{"formula": "bare Ru(0001)", "case": "C atom (bonded to O and Co) of intact adsorbed Co(CO)3(NO), coverage 0.99 per nm²", "xc": "PBEsol ΔSCF on r2SCAN+rVV10 geometries", "remark": "its lab check passed, but had no case like this; partly dissociated, with a bond stretched by over 18%", "core-level C 1s binding energy (from the Fermi level, calibrated to one measured line) [eV]": 285.86}
{"formula": "α-cristobalite SiO2 (101) with silanol number αOH = 4.9 nm⁻² (single silanols)", "case": "C atom (in C7H17HfN2O2; bonded to 2 H, N and C; one of 2 alike) of the adsorbed product of the step O-Hf(NEtMe)3* + HCOOH → O-Hf(NEtMe)2(O2CH)* + HNEtMe (earlier: Hf(NEtMe)4 binds at O-H and loses NEtMe as HNEtMe), coverage 0.61 per nm²", "xc": "PBEsol ΔSCF on r2SCAN+rVV10 geometries", "remark": "its lab check passed, but had no case like this; the product may have lower forms", "core-level C 1s binding energy (from the vacuum level of the adsorbate-free surface, calibrated to one measured line) [eV]": 290.86}